DFT results

At the HSE06 level, Mg₂LaPt in Cmcm shows a formation energy of -0.79 eV/atom. At the LDA level, the (001) surface of MoSn2O6 in P42/mnm (19.4 Å film) (remark: doubtful) shows a work function of 4.40 eV.